DFT results

HSE06 (partly with r2SCAN force constants) + T-matrix and Boltzmann transport run on rutile GeO2 (P42/mnm), S on O's site, neutral, 1e20 defects/cm³, averaged over directions (remark: the same calculation in r2SCAN missed its lab check) finished: κ_lat at 300 K with the defects modeled as pure mass disorder = 51.2 W/mK, lattice thermal conductivity at 300 K with defect scattering from force-constant changes only = 41.3 W/mK
PBEsol ΔSCF on r2SCAN+rVV10 geometries run on bare a-InGaZnO₄ surface, C atom (in C5H5Mg; bonded to H and 2 C) of reacted MgCp2 (split into C5H5Mg (on O and Zn) and C5H5 (on In)), coverage 0.86 per nm² (remark: not checked against measurements; one small patch, and a learned potential made the glass; other products may be lower) finished: C 1s core-level shift (CLS) referenced to the C atom with H, 2 C and Mg neighbors in an isolated MgCp2 molecule = -0.19 eV
r2SCAN with spin–orbit coupling run on Ti2AlC MAX phase (P63/mmc) (remark: not checked against measurements) finished: SF, summed over both spins = 18.5 Å⁻², average Fermi velocity = 5.31 ×10⁵ m/s, DOS at EF = 0.305 states/(eV atom)
DFT-r2SCAN run on interstitial H near the interfaces of the Si(110)/SiO₂/HfO₂ stack, 2.7 Å into the amorphous SiO2 from interface 3, the second interface of SiO2 with HfO2, bonded to 1 O at charge +1, bonded to 2 Hf at charge -1 (remark: one site in one model; its depth differs with its charge; the same calculation in HSE06 missed its lab check) finished: effective correlation energy U for defect charge q = 0 = -4.88 eV